Calculated properties

Cu2AgSn (No. 225); SCAN; near-Fermi-level density of states (DOS, window half-width ≈ 0.2 eV): 0.209 states/eV per atom; average electron speed at the Fermi level: 12.83 10⁵ m/s
Cu (Fm-3m), +3% biaxial strain in the (110) plane, other dimensions held; GGA-PBEsol; near-Fermi-level density of states (DOS, window half-width ≈ 0.2 eV): 0.321 states/eV per atom; average electron speed at the Fermi level: 10.54 10⁵ m/s
ZnO (No. 129); PBEsol+D3 (remark: doubtful); near-Fermi-level density of states (DOS, window half-width ≈ 0.2 eV): 0.060 states/eV per atom
PdNi2 (No. 71); WC; near-Fermi-level density of states (DOS, window half-width ≈ 0.2 eV): 1.708 states/eV per atom; average electron speed at the Fermi level: 2.320 10⁵ m/s; spin polarization ratio near the Fermi energy: -82.61 %; largest atomic spin magnetic moment: 0.771 μB
Ni2Cu3 (No. 12), (001) in-plane biaxial strain of +1.2%; r²SCAN (remark: doubtful); near-Fermi-level density of states (DOS, window half-width ≈ 0.2 eV): 0.722 states/eV per atom
Na2CuBi (No. 225), 8 GPa; GGA-PBEsol; near-Fermi-level density of states (DOS, window half-width ≈ 0.2 eV): 0.392 states/eV per atom; average electron speed at the Fermi level: 6.449 10⁵ m/s
TaV3C4 (No. 187), using the TaNb3C4 cell parameters; rSCAN; near-Fermi-level density of states (DOS, window half-width ≈ 0.2 eV): 0.712 states/eV per atom
rock-salt ScS (No. 225); GGA-PBEsol; near-Fermi-level density of states (DOS, window half-width ≈ 0.2 eV): 0.504 states/eV per atom; average electron speed at the Fermi level: 7.559 10⁵ m/s; arithmetic mean of the Voigt and Reuss shear moduli: 60.97 GPa; Hill-averaged Young's modulus: 154.8 GPa; elastic stiffness constant C11: 276.8 GPa; elastic stiffness constant C12: 29.69 GPa
LiInOTe (No. 25), (001) in-plane biaxial strain of -0.75%; GGA-PBEsol; near-Fermi-level density of states (DOS, window half-width ≈ 0.2 eV): 0.267 states/eV per atom; average electron speed at the Fermi level: 4.646 10⁵ m/s; strain-induced change in total energy: 0.374 meV/atom; ⟨σ∥⟩ (tension positive): -0.269 GPa
NaLiTa2S6 (Cmmm); LAK; near-Fermi-level density of states (DOS, window half-width ≈ 0.2 eV): 0.108 states/eV per atom
ReSTe (No. 164), using the WSTe cell parameters; optB88-vdW; near-Fermi-level density of states (DOS, window half-width ≈ 0.2 eV): 0.878 states/eV per atom
NdPd2Si2 (No. 139), (001) in-plane biaxial strain of +2.4%; r²SCAN; near-Fermi-level density of states (DOS, window half-width ≈ 0.2 eV): 0.611 states/eV per atom; spin polarization ratio near the Fermi energy: 15.48 %; largest atomic spin magnetic moment: 2.800 μB